Formula & Symmetry & Case & Functional & Remark & Result \\
\hline
NiAl & Pm-3m, No. 221 & free-standing 0.74 nm thick (111) film, 9 atomic layers thick, Al-terminated top and bottom, current in the [10-1] direction at 300 K & PBEsol on rescaled r2SCAN geometries & not checked against measurements & ballistic electrical conductance per unit transverse length 9.69 G₀/nm; ballistic conductance per unit area 1.01 ×10¹⁵ S/m²; per-area ballistic conductance ratio (G/A)/(G/A)_bulk 0.979; conductivity normalised by its bulk value at the same constant τ 0.718 \\
gas-phase reaction GaH2 → GaH + H & - & - & a collision-limit estimate on CCSD(T)//PBE0-D3(BJ) & not checked against measurements & upper-bound log10 k(p→∞) at 200 °C, with k in s⁻¹ -2.1; upper-bound log10 k(p→∞) at 300 °C, with k in s⁻¹ 0.9; upper-bound log10 k(p→∞) at 400 °C, with k in s⁻¹ 3.1 \\